Formula, Case, Method, Remark, Result
reaction Rh(acac)(CO)2* → Rh(CH3C(O)CHC(CH2)O)(CO)2* + H* on Rh(211) precovered with 4.5 Si per nm², "1.78 nm² cell, acac: acetylacetonate", harmonic transition-state theory on r2SCAN+rVV10//rev-vdW-DF2, "the same calculation in rev-vdW-DF2 missed its lab check on clean surfaces' barriers; the slab's lower magnetic state isn't used; may be too fast, as any rise to the separated fragments isn't counted", log10 of the forward rate constant in s⁻¹ (200 °C) 7.3; log10 of the forward rate constant in s⁻¹ (300 °C) 8.2; log10 of the forward rate constant in s⁻¹ (400 °C) 8.9; log10 of the reaction probability per collision from the gas (300 °C) 0.0
reaction IrCp(CO)2* + O* → IrCp(CO)* + CO2* on Ir(111) precovered with 5.0 O per nm², 1.61 nm² cell, harmonic transition-state theory on optB88-vdW//rev-vdW-DF2, "the same calculation in rev-vdW-DF2 missed its lab check on clean surfaces' barriers; an adsorbate's ring lies on the surface, and has nearly left its metal; may be too fast, as any rise to the separated fragments isn't counted", "log10 of the forward rate constant in s⁻¹ (200 °C, per site at unit coverages) -3.2; log10 of the forward rate constant in s⁻¹ (300 °C, per site at unit coverages) -0.3; log10 of the forward rate constant in s⁻¹ (400 °C, per site at unit coverages) 1.8"
surface dissociation step AlHCl* + * → AlCl* + H* on Al/Ru-terminated RuAl(110), -, harmonic transition-state theory on RPBE//rev-vdW-DF2, -, log10 of the forward rate constant in s⁻¹ (200 °C) 12.0; log10 of the forward rate constant in s⁻¹ (300 °C) 12.2; log10 of the forward rate constant in s⁻¹ (400 °C) 12.4
"SiBrCl2* dissociation into SiCl2* + Br* on ScSi(010) (Sc/Si termination, c < a < b setting)", -, harmonic transition-state theory on optB88-vdW//rev-vdW-DF2, the same calculation in rev-vdW-DF2 missed its lab check on barriers, "log10 of the forward rate constant in s⁻¹ (200 °C) 11.9; log10 of the forward rate constant in s⁻¹ (300 °C) 12.0; log10 of the forward rate constant in s⁻¹ (400 °C) 12.1; log10 of the backward rate constant in s⁻¹ (300 °C, per site at unit coverages) 0.7"
elementary step SiHF2* + * → SiHF* + F* on Pt(111), -, harmonic transition-state theory on RPBE//rev-vdW-DF2, -, "log10 of the forward rate constant in s⁻¹ (200 °C) -6.7; log10 of the forward rate constant in s⁻¹ (300 °C) -3.3; log10 of the forward rate constant in s⁻¹ (400 °C) -1.0; log10 of the backward rate constant in s⁻¹ (300 °C, per site at unit coverages) 10.1"
"cleavage of hydrogen from surface-bound CH3CCHCCH, with CH2CCHCCH and H both staying adsorbed, on NiAl(100) terminated by aluminum", -, harmonic transition-state theory on rev-vdW-DF2, this method missed its lab check on barriers, "log10 of the forward rate constant in s⁻¹ (200 °C) 4.7; log10 of the forward rate constant in s⁻¹ (300 °C) 6.2; log10 of the forward rate constant in s⁻¹ (400 °C) 7.2; log10 of the backward rate constant in s⁻¹ (300 °C, per site at unit coverages) 5.0"
"HfBr4* + SiH3* → HfBr3* + SiH3Br* over Si-terminated HfSi(210), with the axes ordered b < c < a", -, harmonic transition-state theory on r2SCAN+rVV10//rev-vdW-DF2, "the same calculation in rev-vdW-DF2 missed its lab check on barriers; close to its periodic image, so may depend on the cell's size; a lower minimum lies just before the saddle", "log10 of the forward rate constant in s⁻¹ (200 °C, per site at unit coverages) -2.3; log10 of the forward rate constant in s⁻¹ (300 °C, per site at unit coverages) 0.4; log10 of the forward rate constant in s⁻¹ (400 °C, per site at unit coverages) 2.3"
the reaction TiCl4* → TiCl3* + Cl* on Si-terminated C54-TiSi2(111) precovered with 3.7 N(CH3)2 per nm², 1.36 nm² cell, harmonic transition-state theory on rev-vdW-DF2, "this method missed its lab check on clean surfaces' barriers; the surface itself rearranges; the layer rearranges into a higher form than its reference, and a lower one may exist; may be too fast, as any rise to the separated fragments isn't counted", "log10 of the forward rate constant in s⁻¹ (200 °C) -2.5; log10 of the forward rate constant in s⁻¹ (300 °C) -0.2; log10 of the forward rate constant in s⁻¹ (400 °C) 1.4; log10 of the reaction probability per collision from the gas (300 °C, if the layer doesn't block it) -10.1"
the reaction Cu(CH3CH(CH3)NC(CH3)NC(CH3)CH3)* → Cu* + CH3CH(CH3)NC(CH3)NC(CH3)CH3* on Al/Cu-terminated θ-CuAl2(101), -, harmonic transition-state theory on RPBE//rev-vdW-DF2, -, "log10 of the forward rate constant in s⁻¹ (200 °C) 9.5; log10 of the forward rate constant in s⁻¹ (300 °C) 10.0; log10 of the forward rate constant in s⁻¹ (400 °C) 10.4; log10 of the backward rate constant in s⁻¹ (300 °C, per site at unit coverages) 9.0"
reaction Ti(N(CH3)2)2Cl2* → Ti(CH3NCH2)(N(CH3)2)Cl2* + H* on Al-terminated γ-TiAl(110) precovered with 3.7 CH3CH(CH2)CH3 per nm², 1.37 nm² cell, harmonic transition-state theory on r2SCAN+rVV10//rev-vdW-DF2, "the same calculation in rev-vdW-DF2 missed its lab check on clean surfaces' barriers; the surface itself rearranges; the barrier may be too high, as the path starts above the reactants' lowest state; the energy of spin polarization is rev-vdW-DF2's; the layer rearranges into a higher form than its reference, and a lower one may exist; may include a further rebuilding of the surface; the slab's lower magnetic state isn't used; may be too fast, as any rise to the separated fragments isn't counted", log10 of the forward rate constant in s⁻¹ (200 °C) -9.0; log10 of the forward rate constant in s⁻¹ (300 °C) -5.3; log10 of the forward rate constant in s⁻¹ (400 °C) -2.7
O transfer to the surface (MoO2Cl2* → MoOCl2* + O*) on the Si-terminated Mo3Si(110) slab with a preadsorbed I layer of 5.9 atoms nm⁻², 1.35 nm² cell, harmonic transition-state theory on rev-vdW-DF2, "this method missed its lab check on clean surfaces' barriers; the barrier may be far too high, as the path may not begin at the reactant's lowest pose; the saddle has no imaginary mode on a rigid slab; the layer rearranges into a higher form than its reference, and a lower one may exist; may be too fast, as any rise to the separated fragments isn't counted", "log10 of the forward rate constant in s⁻¹ (200 °C) 5.7; log10 of the forward rate constant in s⁻¹ (300 °C) 6.9; log10 of the forward rate constant in s⁻¹ (400 °C) 7.7; log10 of the reaction probability per collision from the gas (300 °C, if the layer doesn't block it) -6.6"
the reaction CH3CH2CH2CH2* → CH3CH2CH2CH* + H* on Al/Cu-terminated η2-CuAl(001) (axes b < c < a), -, harmonic transition-state theory on optB88-vdW//rev-vdW-DF2, "the same calculation in rev-vdW-DF2 missed its lab check on barriers; the barrier may be too low, as DFT didn't follow the whole path", "log10 of the forward rate constant in s⁻¹ (200 °C) -6.3; log10 of the forward rate constant in s⁻¹ (300 °C) -3.0; log10 of the forward rate constant in s⁻¹ (400 °C) -0.6; log10 of the backward rate constant in s⁻¹ (300 °C, per site at unit coverages) 0.2"
"cleavage of hydrogen from surface-bound CH3CH2CH, with CH3CH2C and H both staying adsorbed, on Ni2Al3(10-11) terminated by aluminum", -, harmonic transition-state theory on RPBE//rev-vdW-DF2, -, "log10 of the forward rate constant in s⁻¹ (200 °C) -1.8; log10 of the forward rate constant in s⁻¹ (300 °C) 0.8; log10 of the forward rate constant in s⁻¹ (400 °C) 2.7; log10 of the backward rate constant in s⁻¹ (300 °C, per site at unit coverages) -2.4"
CH3CH2I(a) → C2H5(a) + I(a) on the Ru(0001) surface with a preadsorbed chlorine density of 5.9 atoms/nm², 1.02 nm² cell, harmonic transition-state theory on rev-vdW-DF2, this method missed its lab check on clean surfaces' barriers, "log10 of the forward rate constant in s⁻¹ (200 °C) 2.4; log10 of the forward rate constant in s⁻¹ (300 °C) 4.2; log10 of the forward rate constant in s⁻¹ (400 °C) 5.5; log10 of the backward rate constant in s⁻¹ (300 °C, per site at unit coverages) -3.3"
the reaction Mo(N(CH3)2)4* + H* → Mo(N(CH3)2)3* + HN(CH3)2* on Mo(321) precovered with 10.8 H per nm², 1.67 nm² cell, harmonic transition-state theory on RPBE//rev-vdW-DF2, "only an estimate, as no saddle converged; may be too fast, as any rise to the separated fragments isn't counted", "log10 of the forward rate constant in s⁻¹ (200 °C, per site at unit coverages) 2.2; log10 of the forward rate constant in s⁻¹ (300 °C, per site at unit coverages) 4.3; log10 of the forward rate constant in s⁻¹ (400 °C, per site at unit coverages) 5.8"
H elimination from adsorbed cyclo[C(CH3)(SiH)CHCHCHCH] to cyclo[C(CH3)(Si)CHCHCHCH]* and H* on the ZrSi2(021) surface terminated by Si (axes c < a < b), -, harmonic transition-state theory on optB88-vdW//rev-vdW-DF2, the same calculation in rev-vdW-DF2 missed its lab check on barriers, "log10 of the forward rate constant in s⁻¹ (200 °C) 12.0; log10 of the forward rate constant in s⁻¹ (300 °C) 12.6; log10 of the forward rate constant in s⁻¹ (400 °C) 13.0; log10 of the backward rate constant in s⁻¹ (300 °C, per site at unit coverages) 5.8"